First-principles data

CHCHCHCC* → CHCHCC* + CH* on Cu(111) by optB88-vdW//rev-vdW-DF2 (remark: not checked against measurements) => reaction energy (each species adsorbed separately) 1.42 eV
surface step CH3C(CH)NC* + O* → CH3C(C)NC* + OH* on the (111) face of nickel by RPBE//rev-vdW-DF2 (remark: not checked against measurements) => reaction energy (each species adsorbed separately) -0.04 eV
SiHCl* → SiCl* + H* on Co/Si-terminated CoSi2(110) by rev-vdW-DF2 (remark: not checked against measurements) => reaction energy (each species adsorbed separately) -0.46 eV
clean, unfunctionalized surface of amorphous HfO2, reaction [C2H6N]* + MoCl5 → Cl* + [C2H6N]MoCl4* at a full inhibitor layer of (dimethylamino)trimethylsilane (bound by SiMe3(NMe2) → SiC3H9* + C2H6N*; 0.8 per nm²), 1.19 nm² surface unit cell by r2SCAN+rVV10 (remark: not checked against measurements; one patch of a glass that a learned potential made) => reaction energy (from the separated reactants to the adsorbed products) -3.27 eV, reaction energy (from the separated reactants to the separated products) -1.18 eV
bare cobalt(0001), reaction Hacac → C5H7O2* + H* (by C-H scission; Hacac = acetylacetone (enol)), 0.84 nm² surface unit cell by r2SCAN+rVV10 (remark: not checked against measurements) => reaction energy (from the separated reactants to the adsorbed products, with the surface annealed) -1.69 eV
clean (0001) facet of α-phase Al2O3, reaction HfCl3* → HfCl2* + Cl* (further dissociation; following HfCl4 → HfCl3* + Cl*; the grafted Hf is bonded to three O of the surface), surface cell area 1.37 nm² by rev-vdW-DF2//r2SCAN+rVV10 (remark: not checked against measurements; the initial surface has a lower form) => reaction energy 0.98 eV, reaction energy (to the product, at the best site found) -0.72 eV
RuF5(a) + Si(CH3)3(a) → RuF4(a) + SiF(CH3)3(a) on a Ru(0001) surface by rev-vdW-DF2 (remark: this method puts whole depositions too far uphill) => reaction energy (each species adsorbed separately) -0.61 eV
CCCC* → CCC* + C* on Al/Co-terminated CoAl(110) by optB88-vdW//rev-vdW-DF2 (remark: not checked against measurements; the program warned about an electronic state) => reaction energy (each species adsorbed separately) 0.16 eV